crystal, symmetry, case, functional, remark, result, expt.
Hg2MgS3, P3m1, -, TASK, -, calculated band gap 1.01 eV, -
RbBa2TaO5, Immm, -1.6% biaxial strain in the (010) plane, DFT-HSE06, -, calculated smallest direct gap 4.968 eV, -
C2N3Nb5, P-6m2, -, DFT-HSE06, -, energy of formation -0.89 eV per atom, -
In3P2Sb, I-4m2, -, PET-OMat-S (machine-learned potential), -, lowest optical phonon at the zone centre (negative if imaginary) 44.60 cm⁻¹; mean lattice thermal conductivity at 300 K 10.85 W/(m K); lattice thermal conductivity across the c axis at 300 K 12.25 W/(m K); mean lattice thermal conductivity at 300 K with a single isotope of each element 10.90 W/(m K), -
MgS6Zn5, Pmm2, -, DFT-PBEsol, -, lowest optical phonon at the zone centre (negative if imaginary) 54.29 cm⁻¹; mean electronic relative permittivity 5.722; mean lattice thermal conductivity at 300 K 19.63 W/(m K); mean lattice thermal conductivity at 300 K with a single isotope of each element 20.56 W/(m K); long-wavelength refractive index (mean over directions) 2.392, -
Ge3MoSiW, Cm, -, optB88-vdW, -, density of states within about 0.2 eV of the Fermi level 0.196 states/eV per atom, -
BeMgTe4Zn2, R3m, -, DFT-HSE06, -, lowest optical phonon at the zone centre (negative if imaginary) 34.26 cm⁻¹, -
Al3Cd3O2SSb3, Cm, -, DFT-PBEsol, -, density of states within about 0.4 eV of the Fermi level 0.151 states/eV per atom, -
AuCa2N, R3m, same cell size and shape as Sr2AuN, DFT-r2SCAN, -, calculated band gap 0.77 eV, -
IrCu3, I4/mmm, -, DFT-r2SCAN, -, volume 12.3 Å³ per atom, -
CO2, P42/mnm, at 6 GPa, DFT (LDA), -, calculated smallest direct gap 6.979 eV, -
beryllia, Pm-3n, at a pressure of 10 GPa, DFT-HSE06, -, calculated band gap 7.20 eV, BeO (P63mc) at ambient pressure: band gap = 10.5 eV
Ba2PdRh, R3m, -, PET-OMAD-S (machine-learned potential), -, volume 37.1 Å³ per atom, -
Mg6NbV2Pb3, C2/m, -, DFT-PBEsol, -, longitudinal speed of sound in a polycrystal 4.126 km/s; transverse speed of sound in a polycrystal 2.361 km/s; elastic Debye temperature 287.8 K, -
HfMn3P2, I4mm, -, DFT-PBEsol, -, lowest optical phonon at the zone centre (negative if imaginary) 129.1 cm⁻¹, -
copper(I) dicyanamide, Cmcm, -1% (001) biaxial strain, r2SCAN+D3(BJ), -, volume 12.6 Å³ per atom, -
TaCo2Ga, Fm-3m, -, DFT-PBEsol, without LO-TO splitting, top optical phonon 219 cm⁻¹, -
Al2Se4Sr, Cccm, -, DFT-r2SCAN, -, volume 27.1 Å³ per atom, -
Cu2MgS2SiTe2, C2, -, WC, -, volume 22.4 Å³ per atom, -
Ni4O8SiSn, F-43m, -, PBEsol+DMFT, -, largest lasting moment of a d shell in the paramagnet 1.877 μB; largest instantaneous moment of a d shell 1.910 μB, -
BaSrSnGe, Amm2, -, HSE12s, -, density of states within about 0.2 eV of the Fermi level 0.279 states/eV per atom; mean Fermi velocity 4.339 10⁵ m/s, -
GaN5Sc4, I4/m, -, DFT-PBEsol, doubtful, mean electron mass 0.34 electron masses, -
La2P, Pnnm, -, DFT-PBEsol, -, density 5.436 g/cm³; mean distance to the nearest neighbour 2.883 Å; lattice constant a 6.666 Å; lattice constant b 6.948 Å; lattice constant c 4.073 Å; mean distance from the La site to its 3 nearest neighbours 2.892 Å, -
GaPt3, Pm-3m, same cell size and shape as Pt3Sn, DFT-HSE06, -, calculated band gap 0.00 eV, -